Simulation summary

Formula  Symmetry  Case  Functional  Remark  Formation energy per atom [eV/atom]
lanthanum digermanide  I4/mmm  -  DFT-PBE  doubtful: it includes the strain energy of another functional's geometry  -0.44
MgZnSe2  P3m1  -  SevenNet-0 (machine-learned potential)  -  -0.97
CMo3NTa  Cm  -  SCAN  doubtful: it includes the strain energy of another functional's geometry  -0.27
CaSbSe3  R-3  -  PET-OMAD-S+D3(BJ) (machine-learned potential)  -  -0.72
CoZn2O3  Cm  -  DFT (LDA)  -  -1.38
Ti3Ag5  P4/mmm  -  DFT-PBEsol  -  0.04
In2GaP3  Cm  Cm order  MACE-MPA-0 (machine-learned potential)  -  -0.28
O7SeVZn2  P2_1  -  PBE+U  -  -1.68
NbSnS4  P-6m2  -  optB88-vdW  -  -0.70
Ba2NbO6Zr  P4/mmm  -  DFT-PBE  -  -3.05
Hg2SSe  R-3m  -  r2SCAN+SOC  doubtful: it includes the strain energy of another functional's geometry  -0.08
BiClMn2  P-6m2  -  DFT-r2SCAN  doubtful: it includes the strain energy of another functional's geometry  -0.28
AsCa2K2Sb  P4mm  -  DFT-PBE  -  -0.82
TaWS2Te2  Cm  -  rev-vdW-DF2  -  -0.59
MoGeSi  I4mm  -  DFT-PBEsol  -  -0.40
ZnGaAlO4  Imma  -  LAK  doubtful: it includes the strain energy of another functional's geometry  -2.53
AsKOSi  R3m  -  LAK  doubtful: it includes the strain energy of another functional's geometry  -0.68
TlVP2Br2  P-6m2  -  vdW-DF2  doubtful: it includes the strain energy of another functional's geometry  -0.51
Heusler Au2InLu  -  -  DFT-PBE  -  -0.71
Y2ScGaN4  P4mm  -  DFT-PBEsol  -  -1.39
CuSbSeTe  R3m  -  RPBE  doubtful: it includes the strain energy of another functional's geometry  -0.02
LaAu2  Imma  -  SevenNet-l3i5 (machine-learned potential)  -  -0.83
A15 GaNb3  -  -  PET-OMat-S (machine-learned potential)  -  -0.17
CdNa2SnTe4  I-42m  -  DFT-PBEsol  -  -0.49